Q: What does r²SCAN give for a 2D slab of ordered W0.5Mo0.5Te2 (Pmn21) (layer number N = 1)?
A: The work function is 4.49 eV.

Q: What does PBEsol give for a (1 1 0)-oriented surface of AlCu (P4/mmm) (film thickness 15.8 Å)?
A: The work function is 4.58 eV.

Task: estimate the PBE result for a (0 1 0)-oriented surface of ordered Ta0.5Nb0.5P (Pc) (film thickness 9.4 Å).
Answer: work function 4.06 eV

Task: estimate the PBEsol+SOC result for a (1 0 0)-oriented surface of ordered PtGe0.5Si0.5 (Pmn21) (film thickness 5.4 Å).
Answer: work function 4.75 eV

Q: What does PBEsol give for a (11-20)-oriented surface of C7Si (P3m1) (film thickness 6.6 Å)?
A: The work function is 5.12 eV.

Q: What does LDA give for a thin film exposing the (0001) face of Ag2In3 (thickness ≈ 12 Å, Sb substituted for the outermost In)?
A: The work function is 4.55 eV.

Task: estimate the PBEsol result for a (10-10)-oriented surface of InAl2 (P-3m1) (film thickness 15.9 Å).
Answer: work function 3.77 eV

Q: What does PBE give for the (11-20) surface of LuHf2Zr (P-6m2) (9.7 Å film)?
A: The work function is 3.09 eV.

Q: What does PBE give for a (1 1 1)-oriented surface of FeIr3 (Pm-3m) (film thickness 4.3 Å) (remark: doubtful)?
A: The work function is 5.29 eV.

Task: estimate the PBEsol result for a (1 1 0)-oriented surface of NiCuAl (I4mm) (film thickness 6.2 Å).
Answer: work function 4.82 eV

Task: estimate the LDA result for the (10-10) surface of alpha-NiS (P63/mmc) (11.8 Å film).
Answer: work function 5.56 eV

Q: What does PBE+D2 give for the (100) surface of ZrGa3 (I4/mmm) (7.8 Å film)?
A: The work function is 4.17 eV.

Task: estimate the r²SCAN result for a (1 1 0)-oriented surface of LaPtGe (I41md) (film thickness 6.1 Å).
Answer: work function 3.56 eV

Task: estimate the LAK result for the (100) surface of B3NP2 (Imm2) (4.5 Å film).
Answer: work function 5.89 eV

Q: What does optB88-vdW give for a 2D slab of WVS4 (C2/m) (N = 3 layers)?
A: The work function is 6.12 eV.

Task: estimate the WC result for a (1 0 0)-oriented surface of W2MoSi6 (Fmmm) (film thickness 9.1 Å).
Answer: work function 4.25 eV

Task: estimate the PBE result for a (10-10)-oriented surface of Pd2Si (P-62m) (film thickness 5.7 Å).
Answer: work function 4.68 eV
Measurements on Pd2Si (P-62m) find a work function of 5.1 eV (approximate mid-value of reported values).

Task: estimate the r²SCAN+rVV10 result for a 2D slab of TaSnSe4 (P2/m) (layer number N = 1).
Answer: work function 5.39 eV

Q: What does rSCAN give for a (1 1 0)-oriented surface of Si2CGe (Pmn21) (film thickness 9.2 Å)?
A: The work function is 4.44 eV.

Q: What does r²SCAN give for a (11-20)-oriented surface of TiMoAlC (P-3m1) (film thickness 7.6 Å)?
A: The work function is 3.60 eV.

Task: estimate the r²SCAN result for a (11-20)-oriented surface of PbGeSi4 (P3m1) (film thickness 4.1 Å).
Answer: work function 4.69 eV

Task: estimate the PBEsol result for a (0 1 0)-oriented surface of IrRhPd2 (C2/m) (film thickness 6.8 Å).
Answer: work function 4.86 eV

Q: What does LDA give for a (1 1 0)-oriented surface of AuPdZn2 (Fm-3m) (film thickness 8.8 Å)?
A: The work function is 4.77 eV.

Task: estimate the PBE result for a (1 1 0)-oriented surface of LiAg2Ga (Fm-3m) (film thickness 6.8 Å).
Answer: work function 4.12 eV